{"compound": "CH3CH(CH3)OH/Ru(0001) with 2.5 acac nm⁻² preadsorbed", "system": "1.59 nm² cell, acac: acetylacetonate", "method": "optB88-vdW//rev-vdW-DF2", "remark": "the same calculation in rev-vdW-DF2 missed its lab check on clean surfaces; the clean surface's cell may differ in width", "change in adsorbate binding energy from the clean surface (positive = weakened, negative = strengthened) [eV]": -0.16}
{"compound": "CH2CH2I* on CO-precovered Mo(110), 10.7 CO nm⁻²", "system": "1.12 nm² of surface per periodic cell", "method": "RPBE//rev-vdW-DF2", "remark": "the same calculation in rev-vdW-DF2 missed its lab check on clean surfaces; an adsorbed state may be short-lived", "change in adsorbate binding energy from the clean surface (positive = weakened, negative = strengthened) [eV]": 3.01}
{"compound": "N2H4 adsorbate on Ir(111) precovered with ethylcyclopentadienyl at an areal density of 1.2 nm⁻²", "system": "1.61 nm² of surface per periodic cell", "method": "r2SCAN+rVV10//rev-vdW-DF2", "remark": "the same calculation in rev-vdW-DF2 missed its lab check on clean surfaces; the clean surface's cell may differ in width", "change in adsorbate binding energy from the clean surface (positive = weakened, negative = strengthened) [eV]": 0.40}
{"compound": "H2O on the methylcyclopentadienyl-modified Rh(111) slab (initial MeCp surface density 1.9 per nm²)", "system": "1.57 nm² of surface per periodic cell", "method": "rev-vdW-DF2", "remark": "this method missed its lab check on clean surfaces; the clean surface's cell may differ in width; it binds differently on the clean surface", "change in adsorbate binding energy from the clean surface (positive = weakened, negative = strengthened) [eV]": 0.09}
{"compound": "WCl6 on Si-terminated tetragonal WSi2(112) with 4.8 preadsorbed I atoms per nm²", "system": "1.24 nm² of surface per periodic cell", "method": "RPBE//rev-vdW-DF2", "remark": "the same calculation in rev-vdW-DF2 missed its lab check on clean surfaces; the layer rearranges into a higher form than its reference, and a lower one may exist; an adsorbed state may be short-lived; it binds differently on the clean surface", "change in adsorbate binding energy from the clean surface (positive = weakened, negative = strengthened) [eV]": 2.16}
{"compound": "adsorbed SiHCl2 on Me-amd-precovered (3.2 nm⁻²) Co/Si-terminated CoSi(100)", "system": "1.56 nm² cell, Me-amd: N,N'-dimethylacetamidinate", "method": "optB88-vdW//rev-vdW-DF2", "remark": "the same calculation in rev-vdW-DF2 missed its lab check on clean surfaces; the layer has a lower arrangement that the search missed; the clean surface's cell may differ in width", "change in adsorbate binding energy from the clean surface (positive = weakened, negative = strengthened) [eV]": 0.70}
{"compound": "TaCl5 on Si-terminated TaSi2(10-12) with 11.8 preadsorbed Si atoms per nm²", "system": "1.53 nm² of surface per periodic cell", "method": "RPBE//rev-vdW-DF2", "remark": "the same calculation in rev-vdW-DF2 missed its lab check on clean surfaces; a ligand has nearly left the adsorbed molecule; the clean surface was searched harder than the layer", "change in adsorbate binding energy from the clean surface (positive = weakened, negative = strengthened) [eV]": 0.05}
{"compound": "CH3C(CH2)CH3 on Si-terminated Mo3Si(110) with 14.8 preadsorbed Si atoms per nm²", "system": "1.35 nm² of surface per periodic cell", "method": "optB88-vdW//rev-vdW-DF2", "remark": "the same calculation in rev-vdW-DF2 missed its lab check on clean surfaces; the surface itself rearranges; the layer rearranges into a higher form than its reference, and a lower one may exist; an adsorbed state may be short-lived; the layer has a lower arrangement that the search missed; it binds differently on the clean surface", "change in adsorbate binding energy from the clean surface (positive = weakened, negative = strengthened) [eV]": -1.20}
{"compound": "Ti(N(CH3)2)3Cp adsorbed on Si-terminated C54-TiSi2(111) precovered with 8.8 Cl per nm²", "system": "1.82 nm² of surface per periodic cell", "method": "optB88-vdW//rev-vdW-DF2", "remark": "the same calculation in rev-vdW-DF2 missed its lab check on clean surfaces; may include a further rebuilding of the surface; it binds differently on the clean surface", "change in adsorbate binding energy from the clean surface (positive = weakened, negative = strengthened) [eV]": 0.35}